crystal & system & functional & remark & result \\
\hline
M-phase (P21/c) ZrO$_2$ (110) film with 8 layers of metal ions and vacuum on both sides & with 1 × (3 O → 2 N) substitution on each surface per 39 Å² cell & one-shot HSE06 on r2SCAN+rVV10 orbitals and geometries & this method missed its lab check; the k-mesh can miss a band edge & ionisation energy (from the bulk band edge, mean of both faces) 6.62 eV \\
M-phase (P21/c) HfO$_2$ (010) film with 6 layers of metal ions and vacuum on both sides & under +1.5% biaxial strain, clean surfaces & r2SCAN+rVV10 & not checked against measurements; the k-mesh can miss a band edge & ionisation energy (mean of both faces) 8.19 eV; electron affinity (mean of both faces) 3.89 eV; computed band gap (counting any surface states) 4.30 eV \\
free-standing Hf$_{0.5}$Zr$_{0.5}$O$_2$ slab (parent phase: tetragonal P42/nmc, orientation: (001), cation layers: 6) & indices based on a 3.6 × 3.6 × 5.2 Å unit cell, layered Hf/Zr ordering, 2 adsorbed HF per face, 26 Å² surface cell & r2SCAN+rVV10 & the same calculation in HSE06 missed its lab check; it may have no barrier to the lower form; sensitive to the arrangement of H; only metastable; the k-mesh can miss a band edge & ionisation energy (from the bulk band edge, mean of both faces) 8.03 eV \\